| crystal | space group | case | theory | result |
|---|---|---|---|---|
| tetragonal ordered AlAs0.5P0.5 | No. 115 | uniaxially strained by -0.5% along [110] | PBE | ε_s 11.0 |
| SiGe | P3m1 | - | PBEsol | lattice parameter along the a axis 3.920 Å; c lattice constant 12.88 Å; calculated density 3.904 g/cm³; mean nearest-neighbor separation 2.398 Å; d_min(Si–any atom) 2.383 Å |